We ran PET-MAD-S 1.6 (machine-learned potential) on monoclinic As2F8KRb (C2, monoclinic) and found that its formation enthalpy is -2.57 eV per atom.